Computed values

Within r2SCAN+rVV10, a surface Si atom (bonded to H and 3 Si, and to B of the adsorbate; 0.5 Å below the adsorbate-free surface's top heavy atom) beside intact adsorbed BH3 on Si(100)-p(2×2) (clean, buckled dimers) (adsorbate coverage of 0.85 per nm²) (remark: partly dissociated, with a bond stretched by over 18%) is found to have a d(Si–H) of 1.61 Å, a shortest Si–Si bond length of 2.35 Å, a longest Si–Si bond of 2.36 Å and a surface–adsorbate Si–B bond length of 2.28 Å.
A surface Si atom (bonded to H, 3 Co and 2 Si; level with the adsorbate-free surface's top heavy atom) beside reacted SiH4 (split into SiH3 (on Co) and H (on Co and Si)) on clean Si-Co-Si trilayer-terminated CoSi2(111) (adsorbate coverage of 0.91 per nm²) was studied in r2SCAN+rVV10 (remark: other products may be lower), where its d(Si–H) equals 1.71 Å, its shortest Si–Co bond length equals 2.21 Å, its Si-Co bond length (max) equals 2.25 Å, its shortest Si–Si bond length equals 2.59 Å and its longest Si–Si bond equals 2.60 Å.
A Si atom (in ClHSi; bonded to H and Cl, and to O and Ru of the surface) of reacted SiH2Cl2 (split into ClHSi (on O and Ru), H (on Ru) and Cl (on Ru)) on (0001) face of ruthenium with 25% of its hcp hollows filled by oxygen in a 2×2 superstructure (adsorbate coverage of 0.99 per nm²) was studied in r2SCAN+rVV10 (remark: other products may be lower), where its d(Si–H) equals 1.48 Å, its d(Si–Cl) equals 2.22 Å, its Si(adsorbate)-O(surface) bond distance equals 1.66 Å, its Si(adsorbate)-Ru(surface) bond distance equals 2.33 Å and its height above the topmost non-hydrogen atom of the adsorbate-free surface equals 0.9 Å.
Within r2SCAN+rVV10, a Si atom (bonded to H and 3 Cl, and to Si of the surface) of intact adsorbed SiHCl3 on bare NiSi (010) substrate (Pnma axes, b < a, c) (adsorbate coverage of 0.89 per nm²) (remark: the thin slab distorts; the surface is metastable, as it has a lower form; at best metastable, as a reacted form is lower) is found to have a d(Si–H) of 1.66 Å, a shortest Si–Cl bond length of 2.06 Å, a Si-Cl bond length (max) of 2.34 Å, a length of the Si–Si bond to the surface of 2.38 Å and a height above the topmost non-hydrogen atom of the adsorbate-free surface of 2.0 Å.
Within r2SCAN+rVV10, a Si atom (bonded to 2 H and 2 I, and to O of the surface) of intact adsorbed SiH2I2 on Ir(111) slab with a p(2×2) array of O adatoms in threefold fcc positions (¼ monolayer) (adsorbate coverage of 0.98 per nm²) (remark: at best metastable, as a reacted form is lower) is found to have a d(Si–H) of 1.48 Å, a shortest Si–I bond length of 2.59 Å, a Si-I bond length (max) of 2.67 Å, a Si(adsorbate)-O(surface) bond distance of 1.81 Å and a height above the topmost non-hydrogen atom of the adsorbate-free surface of 2.0 Å.
Within r2SCAN+rVV10, a Si atom (bonded to 2 H and I, and to N of the surface) of intact adsorbed SiH2I2 on NH2/NH-terminated a-Si3N4 (4.3 NH2 nm⁻², 4.3 NH nm⁻²) (adsorbate coverage of 0.86 per nm²) (remark: one small patch, and a learned potential made the glass; the surface is metastable, as it has a lower form; partly dissociated, with a bond stretched by over 18%) is found to have a d(Si–H) of 1.47 Å, a d(Si–I) of 2.45 Å, a Si(adsorbate)-N(surface) bond distance of 1.88 Å and a height above the topmost non-hydrogen atom of the adsorbate-free surface of 0.4 Å.
A Si atom (bonded to H and 3 Cl) of intact adsorbed SiHCl3 on bare Mo(110) (coverage 0.89 per nm²) was studied in r2SCAN+rVV10 (remark: at best metastable, as a reacted form is lower), where its d(Si–H) equals 1.47 Å, its shortest Si–Cl bond length equals 2.04 Å, its Si-Cl bond length (max) equals 2.05 Å and its height above the topmost non-hydrogen atom of the adsorbate-free surface equals 3.5 Å.
A surface Si atom (bonded to H, Si and Ge, and to C of the adsorbate; level with the adsorbate-free surface's top heavy atom) beside reacted GaMe3 (split into C2H6Ga (on Ge) and CH3 (on Si)) on (2×1)-reconstructed Si0.5Ge0.5(100) with each dimer atom capped by a single H (adsorbate coverage of 0.82 per nm²) was studied in r2SCAN+rVV10 (remark: one random arrangement of the alloy; other products may be lower), where its d(Si–H) equals 1.49 Å, its Si-Si bond distance equals 2.35 Å, its d(Si–Ge) equals 2.40 Å and its surface–adsorbate Si–C bond length equals 1.89 Å.
Within r2SCAN+rVV10, a Si atom (bonded to 2 H and 2 I, and to O of the surface) of intact adsorbed SiH2I2 on amorphous InGaZnO4 with 6.9 OH per nm² (coverage 0.86 per nm²) (remark: one small patch, and a learned potential made the glass; the surface is metastable, as it has a lower form; at best metastable, as a reacted form is lower) is found to have a d(Si–H) of 1.47 Å, a shortest Si–I bond length of 2.47 Å, a Si-I bond length (max) of 2.69 Å, a Si(adsorbate)-O(surface) bond distance of 1.90 Å and a height above the topmost non-hydrogen atom of the adsorbate-free surface of 0.9 Å.
A Si atom (in SiH3; bonded to 3 H, and to O of the surface) of the adsorbed product of the step O-H* + Si2H6 → O-SiH3* + SiH4 on silanol-terminated SiO2 (α-cristobalite, (101) face) with 4.9 single ≡Si–OH sites per nm² (adsorbate coverage of 0.61 per nm²) was studied in r2SCAN+rVV10 (remark: the product may have lower forms), where its d(Si–H) equals 1.48 Å, its Si(adsorbate)-O(surface) bond distance equals 1.63 Å and its height above the topmost non-hydrogen atom of the adsorbate-free surface equals 1.4 Å.
Within r2SCAN+rVV10, a Si atom (bonded to 2 H and 2 N, and to 2 Ru of the surface) of intact adsorbed SiH2(NMe2)2 on bare, unpassivated (110) RuAl (adsorbate coverage of 1.00 per nm²) (remark: at best metastable, as a reacted form is lower) is found to have a d(Si–H) of 1.50 Å, a d(Si–N) of 1.90 Å, a Si(adsorbate)-Ru(surface) bond distance of 2.62 Å and a height above the topmost non-hydrogen atom of the adsorbate-free surface of 2.3 Å.
Within r2SCAN+rVV10, a Si atom (in SiH2; bonded to 2 H, and to F and Al of the surface) of reacted SiH2 (turned into FH2Si (with F from the slab, on Al)) on fluorinated (0001)-oriented α-Al2O3 slab with 15.3 F atoms per nm² in bridging positions (adsorbate coverage of 0.73 per nm²) (remark: other products may be lower) is found to have a d(Si–H) of 1.48 Å, a Si(adsorbate)-F(surface) bond distance of 1.61 Å, a Si(adsorbate)-Al(surface) bond distance of 2.60 Å and a height above the topmost non-hydrogen atom of the adsorbate-free surface of 1.4 Å.
Within PBEsol at r2SCAN's lattice, H_i–Si_Ga in zinc-blende gallium(III) arsenide (q = 0, C3v) is found to have a defect bond length d_Si-H from a single-k-point calculation in the 64-site supercell of 1.549 Å.